| compound | symmetry | theory | heat of formation [eV per atom] |
|---|---|---|---|
| ScHfTi2O4 | P2/m, monoclinic | DFT-r2SCAN | -2.56 |